First-principles data

[r2SCAN meta-GGA] Pd2NiAu in P4/mmm, (110) surface, 3.9 Å film (remark: doubtful: the run may have ended in a false, metastable or unconverged electronic or spin state): work function Φ = 5.15 eV
[r2SCAN meta-GGA] FrAlGe in P4/nmm: a = 4.342 Å, lattice constant c = 10.08 Å, density ρ = 5.641 g/cc, average nearest-neighbor distance ⟨d_NN⟩ = 2.958 Å, shortest nearest-neighbor distance = 2.633 Å
[HSE06 hybrid DFT] ordered GeSb2Se1.5Te2.5 in Cm, phosphorus replacing selenium (P_Se) (next to 3 Sb), 1 in 9: calculated energy gap between occupied and unoccupied states = 0.000 eV
[SOGGA] Cd3Se2Te in I-4m2, neutral tellurium self-interstitial (Te_i), 30-atom cell: calculated largest gap near E_F = 0.313 eV, calculated energy gap between occupied and unoccupied states = 0.313 eV
[TPSSh] Cs2H2Hg3OI8 in P1: calculated largest gap near E_F = 2.532 eV, calculated energy gap between occupied and unoccupied states = 2.532 eV
[DFT (PBEsol)] Ba2Cu2TeSe2 in P-1 (remark: doubtful: it relaxed to a cell whose proportions differ from the given one's by over 8%): conduction-band effective mass = 0.54 mₑ
[HSE06 hybrid DFT] Hf2AgZn2 in P4/mbm, (100) surface plane, 10.0 Å film (remark: doubtful: it includes the strain energy of another functional's geometry): surface energy per unit area = 1.98 J m⁻²
[N12] IrGeSe, (001) film, about 14 Å thick (on the ordered crystal's own axes), with Te for the outermost Se (remark: doubtful: the average over energy may be far from the value at the Fermi level itself, and can even change the other way): N(E) within ~0.2 eV of E_F = 0.258 states/eV per atom
[r2SCAN meta-GGA] Hf2MnIr in P4/mmm, (110) surface plane, 11.2 Å film: N(E) within ~0.2 eV of E_F = 0.374 states/eV per atom, spin polarization near E_F = -22.44 %, max. atomic spin moment m_s = 3.858 Bohr magnetons
[HSE12s] Au3Ag7 in C2/m, (100) surface, 7.9 Å film: work function Φ = 4.11 eV
[HSE03] SrMgZn in P4/nmm, (100) surface plane, 9.0 Å film: work function Φ = 2.85 eV
[PBEsol+SOC] CoPd3Ni4 in I4/mmm, (100) surface plane, 3.7 Å film: work function Φ = 5.01 eV
[HSE03] TaMo15 in Pm-3m, neutral vacant molybdenum site (Va_Mo) (site 2 of 4), 32-atom cell: N(E) within ~0.4 eV of E_F = 0.505 states/eV per atom
[PET-OMat-S (machine-learned potential)] TiV3Mo8 in P-4m2: atomic volume = 16.4 A^3/atom
[r²SCAN+rVV10] AuCuSi in F-43m (remark: doubtful): N(E) within ~0.4 eV of E_F = 0.374 states/eV per atom
[vdW-DF-cx] ordered Ba0.25Ca0.75Al2 in P3m1, scandium replacing calcium (Sc_Ca) (next to 12 Al, 3 Ba and 1 Ca), 1 in 9 (remark: doubtful: it includes the strain energy of another functional's geometry): substitution energy = 0.25 eV